First-principles data

HSE06 gives PdAuCu2 [No. 160] a formation enthalpy of -0.05 eV per atom.
PET-OMAD-S (machine-learned potential) predicts that BaPdZn2 [R3m] has a formation enthalpy of -0.40 eV per atom.
r2SCAN gives MgCdSe2 [No. 31] a formation enthalpy of -1.03 eV per atom.
HSE06 gives Ti2TaNbN4 [No. 139] a formation enthalpy of -1.42 eV per atom.
PBEsol gives TaNi6Si4 [No. 187] a formation enthalpy of -0.60 eV per atom.
HSE06 gives TiRuIrIn [No. 216] (remark: doubtful: it includes the strain energy of another functional's geometry) a formation enthalpy of -0.78 eV per atom.
PBEsol predicts that Zn4HgS5 [No. 160] has a formation enthalpy of -0.68 eV per atom.
vdW-DF predicts that TaNbMn2 [No. 123] has a formation enthalpy of -0.20 eV per atom.
r2SCAN+D3(BJ) predicts that CaMg2Al2N4 [No. 8] (remark: doubtful: it includes the strain energy of another functional's geometry) has a formation enthalpy of -1.33 eV per atom.
optB88-vdW gives HfInSeS [No. 160] (remark: doubtful: it includes the strain energy of another functional's geometry) a formation enthalpy of -1.15 eV per atom.
AM05 gives Pt2Te2SeS [No. 6] a formation enthalpy of -0.35 eV per atom.
r2SCAN+D4 predicts that In2AlGaN2Sb2 [No. 6] has a formation enthalpy of -0.13 eV per atom.
MS1 gives CaZnAl [F-43m] a formation enthalpy of -0.05 eV per atom.
RPA@r2SCAN gives kesterite Cu2CdGeS4 [No. 82] a formation enthalpy of -0.59 eV per atom.
PBEsol predicts that TaMoAs2 [No. 44] has a formation enthalpy of -0.43 eV per atom.
PET-OMat-S (machine-learned potential) predicts that Cs2AsBr5 [No. 107] has a formation enthalpy of -1.31 eV per atom.